Simulation summary

| crystal | space group | method | computed energy gap [eV] |
|---|---|---|---|
| Hf2 N2 O1 | I4/mmm | r²SCAN | 2.38 |